DFT results

Calculations on the reaction Mo(N(CH3)2)4* → Mo(CH3NCH2)(N(CH3)2)3* + H* on Si-terminated tetragonal MoSi2(112) precovered with 4.8 H per nm² (supercell area of 1.65 nm²) with harmonic transition-state theory on r2SCAN+rVV10//rev-vdW-DF2 (remark: the same calculation in rev-vdW-DF2 missed its lab check on clean surfaces' barriers; the surface itself rearranges; may be too fast, as any rise to the separated fragments isn't counted) yield a 200 °C forward rate constant, log10(k/s⁻¹) of 5.1, a 300 °C forward rate constant, log10(k/s⁻¹) of 6.6 and a 400 °C forward rate constant, log10(k/s⁻¹) of 7.6.

Calculations on Cu on the Si sublattice at the Σ5 (210)[001] symmetric tilt GB of NiSi2 with the fluorite structure (Si substitutional site, 1.9 Å off the boundary plane, 1 solute/1.30 nm²) with r2SCAN meta-GGA (remark: not checked against measurements) yield an energy change on moving the solute from a substitutional site in bulk NiSi2 to the segregation site of 0.32 eV.

With PW6B95-D3(BJ)//ωB97X-D3(BJ), we obtain for the reactant complex of the gas-phase protolysis Mo(NH2)2Cl3 + NH3 → Mo(NH2)3Cl2 + HCl (doublet) (remark: not checked against measurements) a relative enthalpy at 298 K (vs. separated reactants) of -83.3 kJ mol⁻¹.

With HSE06 ΔSCF, we obtain for a Si atom (bonded to 2 O at 1.65 to 1.68 Å, 1 N at 1.79 Å and 1 Si at 2.43 Å; 2.1 Å from the defect's centre; 1.5 Å into the amorphous Si4O5N2 from the interface) at an O vacancy with added H (charge +1; 0.1 Å into the Si from the interface) in a stack of Si4O5N2/Si(001) stack (remark: atoms' shifts narrowly missed their lab check; one small model of the interface; the frozen core made Si's shifts 12% too large in test molecules; includes this model's interface dipole) a Si 2p binding energy shift with respect to the average in the interior of defect-free silicon of 3.63 eV.